Computed values

compound  theory  nearest Ag neighbor distance in the transition-state geometry of the most favorable hop [Å]  transition-state height above the clean surface's topmost atom, for the lowest-barrier hop [Å]  Bader partial charge at the lowest-barrier hop's transition state [e]  magnitude of the adatom's Hirshfeld magnetic moment (spin only) at the easiest hop's transition state [μB]
isolated Al adatom on Ag(111) under 1.5% biaxial tensile strain  r2SCAN+rVV10  2.49  1.81  0.79  0.00